- amorphous SiO2 surface carrying 4.1 × 10¹⁴ OH/cm², band of the N-C stretch of CH2 bonded to C and N (mixed with the N-C stretch of CH3 bonded to N; one mode per cell) at the reacting site before the step O-H* + (O)2Hf(NEtMe)2* → (O)3Hf(NEtMe)* + HNEtMe (earlier: Hf(NEtMe)4 binds at O-H and loses NEtMe as HNEtMe, then the grafted group loses NEtMe as HNEtMe to another O-H), slab model with a cell area of 1.5 nm²: r²SCAN+rVV10 (remark: one small patch, and a learned potential made the glass) mean length of the stretching bonds 1.463 Å, Cartesian force constant between the bond's two atoms (along the bond) 17.7 eV/Å², share of the named motion in the band 36 %